Simulation summary

r²SCAN predicts that Al3Pd2Y5 [Cmcm, No. 63] has a plasma energy in r2SCAN of 2.09 eV, a resistivity at 300 K of a square wire 8 nm wide in r2SCAN of 123.2 μΩ cm, a phonon-limited resistivity at 77 K by Ziman's formula in r2SCAN of 24.30 μΩ cm, a Drude lifetime of the electrons at 300 K of 8.78 fs, a rise of the phonon-limited resistivity with temperature at 300 K in r2SCAN of 0.353 % per K and a ratio of the highest to the lowest resistivity by direction in r2SCAN of 1.81.

r²SCAN gives Cu4YZn [P-6m2, No. 187] a plasma energy in r2SCAN of 5.95 eV, a resistivity at 300 K of a square wire 8 nm wide in r2SCAN of 18.1 μΩ cm, a phonon-limited resistivity at 77 K by Ziman's formula in r2SCAN of 3.17 μΩ cm, a Drude lifetime of the electrons at 300 K in r2SCAN of 8.3 fs, a rise of the phonon-limited resistivity with temperature at 300 K in r2SCAN of 0.350 % per K and a ratio of the highest to the lowest resistivity by direction in r2SCAN of 1.65.

r²SCAN gives C5Nb2Ta4 [C2/m, No. 12] a plasma energy in r2SCAN of 3.84 eV, a resistivity at 300 K of a square wire 8 nm wide in r2SCAN of 45.3 μΩ cm, a phonon-limited resistivity at 77 K by Ziman's formula in r2SCAN of 3.92 μΩ cm, a Drude lifetime of the electrons at 300 K in r2SCAN of 9.7 fs, a rise of the phonon-limited resistivity with temperature at 300 K of 0.434 % per K and a ratio of the highest to the lowest resistivity by direction in r2SCAN of 1.50.

r²SCAN predicts that Al2Ho3Ni6 [Im-3m, No. 229] has a plasma energy in r2SCAN of 2.24 eV, a resistivity at 300 K of a square wire 8 nm wide in r2SCAN of 97.5 μΩ cm, a phonon-limited resistivity at 77 K by Ziman's formula in r2SCAN of 8.92 μΩ cm, a Drude lifetime of the electrons at 300 K of 16.1 fs, a rise of the phonon-limited resistivity with temperature at 300 K in r2SCAN of 0.368 % per K and a ratio of the highest to the lowest resistivity by direction in r2SCAN of 1.00.

the bands' velocities (r²SCAN, with PBEsol's spin-orbit correction) gives InTe8Zr4 [R-3m, No. 166] a plasma energy in r2SCAN of 1.87 eV.

the bands' velocities (r²SCAN, with PBEsol's spin-orbit correction) predicts that COs2SiTh [Cmcm, No. 63] has a plasma energy in r2SCAN of 2.57 eV.

r²SCAN predicts that CuDy2Pd [P21/m, No. 11] has a plasma energy in r2SCAN of 3.89 eV, a resistivity at 300 K of a square wire 8 nm wide in r2SCAN of 31.9 μΩ cm, a phonon-limited resistivity at 77 K by Ziman's formula of 4.66 μΩ cm, a Drude lifetime of the electrons at 300 K in r2SCAN of 14.2 fs, a rise of the phonon-limited resistivity with temperature at 300 K in r2SCAN of 0.345 % per K and a ratio of the highest to the lowest resistivity by direction in r2SCAN of 1.91.

r²SCAN gives HoPt [Pnma, No. 62] a plasma energy in r2SCAN of 4.08 eV, a resistivity at 300 K of a square wire 8 nm wide in r2SCAN of 30.8 μΩ cm, a phonon-limited resistivity at 77 K by Ziman's formula in r2SCAN of 4.24 μΩ cm, a Drude lifetime of the electrons at 300 K in r2SCAN of 14.6 fs, a rise of the phonon-limited resistivity with temperature at 300 K in r2SCAN of 0.343 % per K and a ratio of the highest to the lowest resistivity by direction in r2SCAN of 1.90.

r²SCAN predicts that HgIn4Te3 [P2/c, No. 13] has a plasma energy in r2SCAN of 2.67 eV, a resistivity at 300 K of a square wire 8 nm wide in r2SCAN of 157.4 μΩ cm, a phonon-limited resistivity at 77 K by Ziman's formula in r2SCAN of 28.72 μΩ cm, a Drude lifetime of the electrons at 300 K of 5.51 fs, a rise of the phonon-limited resistivity with temperature at 300 K in r2SCAN of 0.339 % per K and a ratio of the highest to the lowest resistivity by direction in r2SCAN of 1.18.

r²SCAN predicts that Ni3PtAl4 [P4/mmm] has a plasma energy in r2SCAN of 6.66 eV, a resistivity at 300 K of a square wire 8 nm wide in r2SCAN of 20.9 μΩ cm, a phonon-limited resistivity at 77 K by Ziman's formula of 2.27 μΩ cm, a Drude lifetime of the electrons at 300 K in r2SCAN of 9.7 fs, a rise of the phonon-limited resistivity with temperature at 300 K in r2SCAN of 0.352 % per K and a ratio of the highest to the lowest resistivity by direction in r2SCAN of 1.32.

r²SCAN predicts that CaN2Sn2Sr2 [P21/m, No. 11] has a plasma energy in r2SCAN of 2.79 eV, a resistivity at 300 K of a square wire 8 nm wide in r2SCAN of 17.4 μΩ cm, a phonon-limited resistivity at 77 K by Ziman's formula in r2SCAN of 6.83 μΩ cm, a Drude lifetime of the electrons at 300 K in r2SCAN of 16.8 fs, a rise of the phonon-limited resistivity with temperature at 300 K in r2SCAN of 0.368 % per K and a ratio of the highest to the lowest resistivity by direction of 91.30.

r²SCAN predicts that B3Ru7 [P63mc, No. 186] has a plasma energy in r2SCAN of 2.72 eV, a resistivity at 300 K of a square wire 8 nm wide in r2SCAN of 119.4 μΩ cm, a phonon-limited resistivity at 77 K by Ziman's formula in r2SCAN of 19.06 μΩ cm, a Drude lifetime of the electrons at 300 K in r2SCAN of 4.9 fs, a rise of the phonon-limited resistivity with temperature at 300 K in r2SCAN of 0.376 % per K and a ratio of the highest to the lowest resistivity by direction of 1.45.

the bands' velocities (r²SCAN, with PBEsol's spin-orbit correction) gives Ir2NbAl [P4/mmm] a plasma energy in r2SCAN of 6.40 eV.

the bands' velocities (r²SCAN, with PBEsol's spin-orbit correction) gives B2HfMo2 [P4/mbm, No. 127] a plasma energy in r2SCAN of 2.89 eV.

r²SCAN gives IrNZr3 [Cmcm, No. 63] a plasma energy in r2SCAN of 3.38 eV, a resistivity at 300 K of a square wire 8 nm wide in r2SCAN of 39.1 μΩ cm, a phonon-limited resistivity at 77 K by Ziman's formula in r2SCAN of 7.42 μΩ cm, a Drude lifetime of the electrons at 300 K in r2SCAN of 9.5 fs, a rise of the phonon-limited resistivity with temperature at 300 K of 0.368 % per K and a ratio of the highest to the lowest resistivity by direction in r2SCAN of 2.25.

r²SCAN gives AlC2Nb3 [P63/mmc, No. 194] a plasma energy in r2SCAN of 2.37 eV, a resistivity at 300 K of a square wire 8 nm wide in r2SCAN of 83.8 μΩ cm, a phonon-limited resistivity at 77 K by Ziman's formula in r2SCAN of 5.21 μΩ cm, a Drude lifetime of the electrons at 300 K in r2SCAN of 14.9 fs, a rise of the phonon-limited resistivity with temperature at 300 K in r2SCAN of 0.457 % per K and a ratio of the highest to the lowest resistivity by direction in r2SCAN of 1.62.

the bands' velocities (r²SCAN, with PBEsol's spin-orbit correction) predicts that TaW [Cmmm, No. 65] has a plasma energy in r2SCAN of 7.48 eV.

r²SCAN predicts that Ga2MgSc2 [P4/mbm, No. 127] has a plasma energy in r2SCAN of 3.50 eV, a resistivity at 300 K of a square wire 8 nm wide in r2SCAN of 37.4 μΩ cm, a phonon-limited resistivity at 77 K by Ziman's formula in r2SCAN of 6.05 μΩ cm, a Drude lifetime of the electrons at 300 K in r2SCAN of 9.7 fs, a rise of the phonon-limited resistivity with temperature at 300 K in r2SCAN of 0.365 % per K and a ratio of the highest to the lowest resistivity by direction of 1.67.

the bands' velocities (r²SCAN, with PBEsol's spin-orbit correction) gives Au4Pd2Y [I4/mmm, No. 139] a plasma energy in r2SCAN of 4.30 eV.

When Ta (Im-3m) is measured, the plasma energy is 6.2 eV. r²SCAN gives beta-tantalum [P42/mnm, No. 136] a plasma energy in r2SCAN of 1.86 eV, a resistivity at 300 K of a square wire 8 nm wide in r2SCAN of 194.2 μΩ cm, a phonon-limited resistivity at 77 K by Ziman's formula in r2SCAN of 37.74 μΩ cm, a Drude lifetime of the electrons at 300 K in r2SCAN of 7.1 fs, a rise of the phonon-limited resistivity with temperature at 300 K in r2SCAN of 0.349 % per K and a ratio of the highest to the lowest resistivity by direction of 1.30.

r²SCAN predicts that Zr4Ta2C5 [C2/m] has a plasma energy in r2SCAN of 3.74 eV, a resistivity at 300 K of a square wire 8 nm wide in r2SCAN of 42.3 μΩ cm, a phonon-limited resistivity at 77 K by Ziman's formula in r2SCAN of 2.02 μΩ cm, a Drude lifetime of the electrons at 300 K in r2SCAN of 14.8 fs, a rise of the phonon-limited resistivity with temperature at 300 K in r2SCAN of 0.474 % per K and a ratio of the highest to the lowest resistivity by direction in r2SCAN of 1.57.

r²SCAN gives Al4CaCu [Cmcm, No. 63] a plasma energy in r2SCAN of 4.76 eV, a resistivity at 300 K of a square wire 8 nm wide in r2SCAN of 25.0 μΩ cm, a phonon-limited resistivity at 77 K by Ziman's formula in r2SCAN of 1.96 μΩ cm, a Drude lifetime of the electrons at 300 K in r2SCAN of 14.1 fs, a rise of the phonon-limited resistivity with temperature at 300 K in r2SCAN of 0.378 % per K and a ratio of the highest to the lowest resistivity by direction in r2SCAN of 2.50.

r²SCAN gives Si4Ta3Th2 [P21/c, No. 14] a plasma energy in r2SCAN of 2.93 eV, a resistivity at 300 K of a square wire 8 nm wide in r2SCAN of 63.4 μΩ cm, a phonon-limited resistivity at 77 K by Ziman's formula in r2SCAN of 6.52 μΩ cm, a Drude lifetime of the electrons at 300 K in r2SCAN of 13.0 fs, a rise of the phonon-limited resistivity with temperature at 300 K of 0.374 % per K and a ratio of the highest to the lowest resistivity by direction in r2SCAN of 1.45.

r²SCAN predicts that Ag3Ga [P-6m2, No. 187] has a plasma energy in r2SCAN of 7.42 eV, a resistivity at 300 K of a square wire 8 nm wide in r2SCAN of 17.7 μΩ cm, a phonon-limited resistivity at 77 K by Ziman's formula in r2SCAN of 1.32 μΩ cm, a Drude lifetime of the electrons at 300 K in r2SCAN of 13.6 fs, a rise of the phonon-limited resistivity with temperature at 300 K in r2SCAN of 0.346 % per K and a ratio of the highest to the lowest resistivity by direction in r2SCAN of 1.32.